First-principles data

r2SCAN run on Sc₄HfAu₅ (space group P4/mmm) (remark: metallic, and in good metals electrons carry most of the heat) finished: B/G = 3.04, P-wave velocity VP = 3.90 km/s, transverse speed of sound = 1.87 km/s, average sound velocity = 2.10 km/s, Debye temp. = 233 K, minimum lattice contribution to the thermal conductivity = 0.59 W/(m·K)
r2SCAN run on LaAu₃Al₃ (space group Pmmn) (remark: metallic, and in good metals electrons carry most of the heat) finished: B/G = 3.00, P-wave velocity VP = 3.96 km/s, transverse speed of sound = 1.90 km/s, average sound velocity = 2.14 km/s, Debye temp. = 237 K, minimum lattice contribution to the thermal conductivity = 0.60 W/(m·K)
r2SCAN run on rock-salt TbS (remark: metallic, and in good metals electrons carry most of the heat) finished: B/G = 2.17, P-wave velocity VP = 4.75 km/s, transverse speed of sound = 2.54 km/s, average sound velocity = 2.83 km/s, Debye temp. = 305 K, minimum lattice contribution to the thermal conductivity = 0.71 W/(m·K)
r2SCAN run on YZrCu₂ (space group P4/mmm) (remark: metallic, and in good metals electrons carry most of the heat) finished: B/G = 2.58, P-wave velocity VP = 4.62 km/s, transverse speed of sound = 2.34 km/s, average sound velocity = 2.62 km/s, Debye temp. = 292 K, minimum lattice contribution to the thermal conductivity = 0.73 W/(m·K)
r2SCAN run on SrGeF₆ (space group Fm-3m) finished: B/G = 2.66, P-wave velocity VP = 5.21 km/s, transverse speed of sound = 2.61 km/s, average sound velocity = 2.92 km/s, Debye temp. = 329 K, minimum lattice contribution to the thermal conductivity = 0.83 W/(m·K)
r2SCAN run on ScTi₂Ni₂ (space group P4/mbm) (remark: metallic, and in good metals electrons carry most of the heat) finished: B/G = 3.75, P-wave velocity VP = 5.59 km/s, transverse speed of sound = 2.48 km/s, average sound velocity = 2.80 km/s, Debye temp. = 336 K, minimum lattice contribution to the thermal conductivity = 0.96 W/(m·K)
r2SCAN run on MnCoNi₂ (space group P4/mmm) (remark: metallic, and in good metals electrons carry most of the heat) finished: B/G = 2.12, P-wave velocity VP = 5.81 km/s, transverse speed of sound = 3.13 km/s, average sound velocity = 3.49 km/s, Debye temp. = 462 K, minimum lattice contribution to the thermal conductivity = 1.3 W/(m·K)
r2SCAN+rVV10 run on C₁₈H₁₀F₁₂I₂N₂ (space group P-1) finished: B/G = 2.36, P-wave velocity VP = 3.03 km/s, transverse speed of sound = 1.58 km/s, average sound velocity = 1.77 km/s, Debye temp. = 232 K, minimum lattice contribution to the thermal conductivity = 0.67 W/(m·K)